Simulation summary

Q: What does r²SCAN give for MgTl2C2 (P-3m1) (remark: doubtful: it includes the strain energy of another functional's geometry)?
A: The ΔEf is 1.2 eV per atom.